Calculated properties

Q: What does ωB97M-V//ωB97X-D3(BJ) give for the gas-phase protolysis HfCl4 + PH3 → Hf(PH2)Cl3 + HCl?
A: The Eckart transmission coefficient for the highest-energy transition state at 100 °C is 1.2, the Eckart transmission coefficient for the highest-energy transition state at 200 °C is 1.1, the Eckart transmission coefficient for the highest-energy transition state at 300 °C is 1.1 and the Eckart transmission coefficient for the highest-energy transition state at 400 °C is 1.1.

Task: estimate the ωB97M-V/SMD//B3LYP-D4 with no outer waters result for the aqueous conversion of [Pd(SO4)2(H2O)2]²⁻ (square planar, singlet, ligand bound by 2 sulfuryl O) to [Pd(SO4)2(H2O)]²⁻ (square planar, singlet, ligand bound by 3 sulfuryl O) (balanced by liquid water; ligand, in any protonation state: sulfate) (remark: not checked against measurements).
Answer: ΔG° at 25 °C -3.2 kJ mol⁻¹

Task: estimate the TASK result for interstitial H near the interface of ZrO2/SiO2 on Si(001) (1.0 Å into the amorphous ZrO2 from interface 3, the second interface of SiO2 with ZrO2, bonded to 1 O at charge +1, bonded to 2 Zr at charge -1) (remark: one site in one model; the H stays a proton, with its electrons on the stack's own atoms; not converged with the cell's size; its depth differs with its charge; the same calculation in HSE06 missed its lab check).
Answer: effective correlation energy U for defect charge q = 0 -3.25 eV

Task: estimate the ωB97M-V/C-PCM//B3LYP-D4 result for the aqueous cleavage of the Si-Sb bond of SiF3-SbH2 (a cluster model of antimony-doped silicon) by F⁻ (3 extra explicit H2O, [etchant] = 1 M, associative pathway) (remark: this method missed its lab check; rough, as its top isn't a saddle).
Answer: effective activation Gibbs energy at 25 °C (maximum rise above the lowest preceding minimum, reactants included) 43.0 kJ mol⁻¹ and log10 k (Eyring, per bond, k in s⁻¹, 25 °C, 1 M etchant) 5.3

Task: estimate the r²SCAN result for ZrN (space group No. 225) (compressed along the [111] axis, cell otherwise free to relax).
Answer: transverse strain ε_[11̄0] under an applied compressive strain of 0.8% 0.2 %, transverse strain ε_[11̄0] under an applied compressive strain of 2% 0.6 %, transverse strain ε_[11̄0] under an applied compressive strain of 4% 1.2 %, transverse strain ε_[11̄0] under an applied compressive strain of 6% 1.8 %, transverse strain ε_[11̄0] under an applied compressive strain of 8% 2.4 % and transverse strain ε_[11̄0] under an applied compressive strain of 10% 3.2 %

Task: estimate the r2SCAN+rVV10 result for the reaction Al-O-H* + InMe3 → Al-O-InMe2* + CH4 (next cycle's ligand exchange; following O-H* + AlMe3 → O-AlMe2* + CH4 and then O-AlMe2* + H2O → O-AlMe(OH)* + CH4 and then O-AlMe(OH)* + H2O → O-Al(OH)2* + CH4; the grafted Al is bonded to one O and one OH of the surface) on α-cristobalite SiO2(101) with 4.9 single silanols per nm² (1.63 nm² cell) (remark: the reference surface relaxed to a lower form; the starting fragment isn't quite the equation's; charges from the smooth valence density).
Answer: Bader partial charge q of the In reaction center in the transition state 1.33 e and Bader partial charge q of the C reaction center in the transition state -0.42 e

Q: What does transition-state theory with Eckart tunneling on r2SCAN-D4//ωB97X-D3(BJ) give for the gas-phase protolysis Pt(CH3)2(cod) + (CH3)2NNH2 → Pt(CH3N(CH3)NH)(CH3)(cod) + CH4 (cod: 1,5-cyclooctadiene) (remark: the same calculation in ωB97M-V missed its lab check on rates)?
A: The log10 rate constant (cm3 molecule-1 s-1, 100 °C, high-P limit) is -32.6, the log10 rate constant (cm3 molecule-1 s-1, 200 °C, high-P limit) is -29.4, the log10 rate constant (cm3 molecule-1 s-1, 300 °C, high-P limit) is -27.1 and the log10 rate constant (cm3 molecule-1 s-1, 400 °C, high-P limit) is -25.5.

Q: What does HSE06 ΔSCF on r2SCAN+rVV10 geometries give for a surface F atom (bonded to Si of the adsorbate; 0.2 Å above the adsorbate-free surface's top heavy atom) beside reacted Si(OEt)4 (split into C6H15FO3Si (with F from the slab, with no bond to the surface) and C2H5O (on Si)) on F-covered Si(100)-p(2×1) with all dimers doubly occupied (one F per dimer Si) (surface concentration Γ = 0.85 nm⁻²) (remark: its lab check passed, but had no case like this; other products may be lower)?
A: The F 1s binding energy (referenced to the vacuum level of the adsorbate-free surface, calibrated to one measured line) is 691.63 eV.